DFT (r2SCAN) predicts that Ti2CrSn4 (Cmce) has an E_f of -0.15 eV per atom.

DFT (r2SCAN) predicts that La2SiO4 (P21) has an E_f of -3.24 eV per atom.

DFT (r2SCAN) gives copper nickel tin sulfide (Fmm2) an E_f of -0.43 eV per atom.

DFT (r2SCAN) predicts that Mn3Fe (R-3m) has an E_f of 0.13 eV per atom.

DFT (r2SCAN) gives PaOs (Pm-3m) an E_f of -0.15 eV per atom.

DFT (r2SCAN) gives TiMo3Sn2 (P3m1) an E_f of -0.04 eV per atom.

r²SCAN+U gives CaMnTc2O6 (P42/nmc) an E_f of -2.19 eV per atom.

r²SCAN+rVV10 gives CuAu2TiSe4 (P21/m) an E_f of -0.51 eV per atom.

DFT (r2SCAN) predicts that AgScS2 (P3m1) has an E_f of -1.42 eV per atom.

r²SCAN+rVV10 gives Ni3BiN (Cmcm) an E_f of 0.17 eV per atom.

DFT-PBEsol gives CoNi2B (Pnma) an E_f of -0.23 eV per atom.

r²SCAN+U+rVV10 predicts that CrTiF8 (P-1) has an E_f of -3.09 eV per atom.

DFT (r2SCAN) predicts that Zn3Be3Se4S2 (P1) has an E_f of -0.94 eV per atom.

DFT (r2SCAN) predicts that AlTi2N3 (P63/mmc) has an E_f of -1.63 eV per atom.

DFT (r2SCAN) gives Co3GaGe3 (P-1) an E_f of -0.04 eV per atom.

DFT (r2SCAN) predicts that Ca3MoO5 (C2/c) has an E_f of -2.80 eV per atom.

r²SCAN+rVV10 gives Ga2TeF4 (Pc) an E_f of -2.29 eV per atom.

DFT (r2SCAN) predicts that Sr3Au2O4 (P21/c) has an E_f of -2.06 eV per atom.

r²SCAN+rVV10 gives ZrWO5 (Pnma) an E_f of -2.86 eV per atom.

DFT (r2SCAN) predicts that NbMoSn2 (P-1) has an E_f of -0.03 eV per atom.

DFT-PBEsol gives NiPd4Au6 (C2/m) an E_f of -0.05 eV per atom.

DFT (r2SCAN) predicts that Hf2VN4 (Fd-3m) has an E_f of -1.41 eV per atom.

DFT (r2SCAN) predicts that PdSc2O4 (P2/c) has an E_f of -2.80 eV per atom.

DFT (r2SCAN) predicts that Sr2Mg3O5 (Pmmm) has an E_f of -2.90 eV per atom.

r²SCAN+U gives HoVO3 (Pnma) an E_f of -3.33 eV per atom.

r²SCAN+U predicts that Cu2OsTaO6 (R-3) has an E_f of -1.64 eV per atom.

r²SCAN+rVV10 gives GaMoTe2 (P-1) an E_f of -0.29 eV per atom.

DFT (r2SCAN) gives Ba2AgAu6 (Cmcm) an E_f of -0.49 eV per atom.

DFT (r2SCAN) gives Sr3Co2Rh2 (Immm) an E_f of -0.03 eV per atom.

DFT (r2SCAN) gives TiTa2AgZnSn2Ge (P4/nmm) an E_f of -0.07 eV per atom.

DFT (r2SCAN) gives Hf7SiO16 (P1) an E_f of -3.62 eV per atom.

r²SCAN+rVV10 predicts that Zn2MnWS6 (P3) has an E_f of -0.80 eV per atom.